Calculated properties

Compound & Space group & System & Functional & Remark & Substitution energy [eV] \\
\hline
Ge3N4 & P31c & In substituting for Ge (site 2 of 2), 1 in 12 & DFT (LDA) & doubtful: it includes the strain energy of another functional's geometry & 2.86 \\
Ti$_{2}$MoSi$_{6}$ & C222 & vanadium replacing Mo, 1 of 4 replaced & DFT (PBEsol) & - & 0.14 \\
Co4SiGe3 & R3 & Ga substituting for Si, 1 in 4 & PET-OMAD-S (machine-learned potential) & - & 0.52 \\
CuZnO2 & P3m1 & F substituting for O (next to 3 Cu and 1 Zn), 1 in 18 & DFT (LDA) & doubtful: it includes the strain energy of another functional's geometry & -1.16 \\
Ti$_{3}$InN$_{4}$ & Pm-3m & C replacing N (next to 6 Ti), 1 of 16 replaced & MACE-MPA-0 (machine-learned potential) & - & 1.31 \\
Sc7AlN8 & Cmmm & Mg substituting for Sc (site 3 of 3), 1 in 14 & DFT (PBE) & doubtful: it includes the strain energy of another functional's geometry & 3.41 \\
C15 Au$_{2}$Pb & - & Bi replacing Pb, 1 of 8 replaced & DFT (PBE) & doubtful: it includes the strain energy of another functional's geometry & -0.08 \\
AlP & Imm2 & Te substituting for P, under +0.8% of biaxial strain in the (110) plane, 1 in 16 & DFT (r2SCAN) & doubtful: it includes the strain energy of another functional's geometry & 1.59 \\
Ga4Sb3Bi & P-4m2 & Si substituting for Ga (next to 2 Bi and 2 Sb), 1 in 16 & DFT (PBE) & - & 0.80 \\
InGaZnO$_{4}$ & R3m & Pb replacing Ga, 1 of 4 replaced & PET-OMat-S (machine-learned potential) & - & 3.68 \\
Li$_{2}$Sn$_{5}$ & P4/mbm & Au replacing Li, 1 of 8 replaced & PET-MAD-S 1.6 (machine-learned potential) & - & 1.16 \\
wurtzite AlN & P6$_{3}$mc & Sc replacing Al, 1 of 18 replaced & PET-MAD-S 1.6 (machine-learned potential) & - & 0.02 \\
Cd$_{4}$Se$_{3}$S & P-43m & As replacing S, 1 of 4 replaced & PET-OMat-S (machine-learned potential) & - & 1.75 \\
LaHg & P4/mmm & Al replacing Hg, 1-in-16 doping, with +3% equibiaxial strain parallel to (001) & DFT (PBEsol) & - & 0.51 \\
ZrN & P6$_{3}$/mmc & C replacing N, 1-in-18 doping, with +0.8% equibiaxial strain parallel to (0001) & LAK & doubtful: it includes the strain energy of another functional's geometry & 1.94 \\
Mo$_{3}$InSe$_{3}$ & P6$_{3}$/m & Cr replacing Mo, 1 of 12 replaced & DFT (PBE) & doubtful & 0.27 \\
GeSi2 & P3m1 & P substituting for Si (next to 4 Si), 1 in 36 & r2SCAN+rVV10 & - & 0.36 \\
Pb4SSe3 & P4/mmm & As substituting for S, 1 in 4 & DFT (PBEsol) & - & 1.51 \\
NaCl-type BaS & - & P replacing S, 1 of 16 replaced & DFT (PBEsol) & doubtful & 3.36 \\
Sn2S3Se & Imm2 & Sb substituting for S (site 2 of 3), 1 in 12 & DFT (PBE) & doubtful: it includes the strain energy of another functional's geometry & 1.61 \\
TaNb$_{2}$CN$_{2}$ & P-6m2 & W replacing Nb, 1 of 8 replaced & DFT (PBEsol) & - & 0.50 \\
TiSn$_{2}$S$_{3}$Se$_{3}$ & P3m1 & Sb replacing Sn (site 2 of 2), 1 of 8 replaced & DFT (LDA) & doubtful: it includes the strain energy of another functional's geometry & 0.85 \\
bcc In & - & substitutional Pb dopant, 1 of 32 replaced & vdW-DF-cx & doubtful: it includes the strain energy of another functional's geometry & 0.09 \\
CdO & F-43m & Ga substituting for Cd, 1 in 16 & DFT (PBE) & doubtful & -2.30 \\